Simulation summary

Compound  Space group  System  Method  Remark  Nuclear quadrupole coupling constant of ¹¹B [MHz]  Site spin magnetisation (Voronoi-cell integration) [electrons]
cubic BN (boron nitride)  F-43m, #216  B self-interstitial, charge +2, spin 1/2, about C3v symmetry, nucleus: B with 4 N at 1.53 to 1.60 Å, 2.33 Å from the atom with the most spin, mean of 3 alike  r2SCAN on HSE06 geometries  this charge is never the stable one  1.00  0.023
4H-carborundum  -  B-B pair (B_Si–B_Si), 4H polytype, charge -1, spin 1/2, on the hexagonal site of Si and the hexagonal site of Si, about C1 symmetry, nucleus: B with 4 C at 1.67 to 1.79 Å, part of the defect, 1.67 Å from the atom with the most spin  r2SCAN on HSE06 geometries  -  -0.58  -0.009